Compound, System, Theory, Remark, Quadrupole coupling C_Q of ¹⁷O [MHz]
"amorphous multicomponent oxide with In, Ga and Zn cations in a mole ratio of 1:4:1", "O atom (bonded to 3 Ga at 1.87 to 1.93 Å), defect-free, quenched sample 2", LAK on r²SCAN geometries, such values missed their lab check; a learned potential made the glass, 4.87
"amorphous multicomponent oxide with In, Ga and Zn cations in a mole ratio of 10:1:1", "O atom (bonded to 4 In; 3.66 Å from the defect) at interstitial H (charge -1; as a hydroxyl; nearest metals In at 2.6 Å, Ga at 2.6 Å, Ga at 2.8 Å, In at 2.8 Å and In at 3.1 Å)", HSE06 on r²SCAN geometries, "such values missed their lab check; a learned potential made the glass; it may ionize in a larger cell; metals trap two of the electrons, and in HSE06 such forms are almost never as stable as charge +1; includes a lasting rearrangement of the glass", 2.41